Computed values

[DFT-r2SCAN] substitutional Ni on the Al site at the Σ5 (210)[001] symmetric tilt grain boundary in L1₂-ordered Al3Sc, most stable solute configuration, Γ = 1/1.12 atoms/nm²: smallest Ni-Al spacing around the Ni solute = 2.41 Å, smallest Ni-Sc spacing around the Ni solute = 3.06 Å, V_Vor(Ni solute) = 16.3 Å3
[DFT-r2SCAN] Cu-site Ni at the symmetric tilt grain boundary with (101) boundary plane and [010] tilt axis in θ-CuAl2, most stable solute configuration, Γ = 1/0.92 atoms/nm² (remark: a lower structure of the clean boundary exists): smallest Ni-Al spacing around the Ni solute = 2.34 Å, smallest Ni-Cu spacing around the Ni solute = 2.42 Å, net Bader charge of the Ni solute = -3.10 e, V_Vor(Ni solute) = 11.6 Å3